First-principles data

Co7 Fe1 [Im-3m], (100)-oriented surface by r²SCAN => surface energy γ 2.72 J/m^2
CuAl2-type Ta2Ni [I4/mcm], (332) surface, no spin by r²SCAN => surface energy γ 2.86 J/m^2